Computed values

DFT-r2SCAN run on W2GaCuO8 (P2), -3.6% uniaxial deformation along [001] (remark: doubtful) finished: E(ε) − E(0) = 10.16 meV/atom
MEAM (force field) run on Fe5Mn3 (Cmm2), +4.5% [100]/[001] shear strain finished: E(ε) − E(0) = 6.663 meV/atom, stress in shear = 3.971 GPa
Stillinger-Weber (force field) run on Mo2SSe3, sheet, +1.5% biaxial strain in its plane finished: E(ε) − E(0) = 5.479 meV/atom, average in-plane stress (tensile positive) = 1.832 N/m
DFT-PBE run on MoW2Si6 (C2/m), +1.2% uniaxial deformation along [001] finished: E(ε) − E(0) = 2.151 meV/atom, uniaxial stress (tension positive) = 4.298 GPa
MACE-MPA-0 (machine-learned potential) run on InMo2Zr2Te8 (Imm2), (001) biaxial strain, ε = +0.5% finished: E(ε) − E(0) = 0.315 meV/atom, direction-averaged in-plane stress σ_ip (positive for tension) = 0.341 GPa
DFT (LDA) run on antiferrodistortive strontium titanate, +2% uniaxial deformation along [001] finished: E(ε) − E(0) = 4.030 meV/atom, uniaxial stress (tension positive) = 5.479 GPa
PET-OMat-S (machine-learned potential) run on Mg2Na4SeS3 (Fmm2), +3% uniaxial deformation along [010] finished: E(ε) − E(0) = 2.764 meV/atom, uniaxial stress (tension positive) = 1.155 GPa
GFN1-xTB (tight binding) run on Al2Ga5P2As5 (R3m), -1.5% uniaxial deformation along [1-100] finished: E(ε) − E(0) = 1.385 meV/atom, uniaxial stress (tension positive) = -1.292 GPa
revPBE run on Na5In3O4 (Pmm2), +0.5% uniaxial deformation along [010] finished: E(ε) − E(0) = 0.051 meV/atom, uniaxial stress (tension positive) = 0.164 GPa
DFT-PBEsol run on wurtzite InN (P63mc), -1.5% biaxial strain in the (10-10) plane finished: E(ε) − E(0) = 4.720 meV/atom, direction-averaged in-plane stress σ_ip (positive for tension) = -3.276 GPa
PET-OMAD-S (machine-learned potential) run on RuB4 (Pnnm), +2.4% uniaxial strain along [100] finished: E(ε) − E(0) = 3.278 meV/atom, uniaxial stress (tension positive) = 4.893 GPa
DFT-PBEsol run on Sn2ZrHfSe8, isolated sheet, in-plane uniaxial ε = +1.2%, ⊥ shortest lattice translation finished: E(ε) − E(0) = 0.965 meV/atom, uniaxial stress as force per unit width (positive for tension) = 0.614 N/m